According to HSE06 on r²SCAN geometries, an O atom (bonded to 3 In and 1 Zn; 2.69 Å from the defect) at interstitial H (charge -1; as H on metal; nearest metals Zn at 1.7 Å, Zn at 1.7 Å, Zn at 2.5 Å, Zn at 2.7 Å and In at 3.0 Å) in amorphous indium gallium zinc oxide with an atomic ratio of In:Ga:Zn = 2:1:3 (remark: such values missed their lab check; a learned potential made the glass; usually not the lowest form at this charge; includes a lasting rearrangement of the glass) has a C_Q(¹⁷O) of 3.80 MHz.
At the r²SCAN ΔSCF level, a metal with a share of the trapped electrons at an O vacancy (charge 0) in non-crystalline In-Ga oxide of metal composition In:Ga = 3:1 (remark: not checked against measurements; a learned potential made the glass; most sites may ionize in a larger cell; some sites aren't minima in HSE06; some sites include a lasting rearrangement of the glass) shows an avg. ΔBE(In 3d) (14 sites bonded to 5 O, vs. mean In BE of the defect-free film) of -0.32 eV.
According to HSE06-D3(BJ)//r²SCAN+rVV10, the reaction SiCl4(g) + H* → SiCl3* + HCl(g) (exchange with a surface group; the two bonds swap partners) at a surface Si atom on H-terminated Si(001)-(2×1) (periodic surface cell, 2.36 nm²) (remark: not checked against measurements) has an E_ads before reaction (negative = bound) of -0.45 eV, a reaction energy from separated reactants to separated products of 0.18 eV, an energy change from separated reactants to products still adsorbed on the surface of -0.03 eV and an E_des (product) of 0.21 eV.
According to GGA-PBEsol, an isolated Re atom adsorbed on diamond(111) capped by a full monolayer of H, one per top C atom (remark: the same calculation in r2SCAN+rVV10 missed its lab check on barriers; it may desorb before it hops; the adatom is metastable, as it's lower once it enters or rearranges the surface; it may sink or react before it hops; it has partly or wholly broken a bond of the surface; assumes that the spin changes freely along the path) has a minimum activation energy for surface diffusion by hopping of 1.800 eV.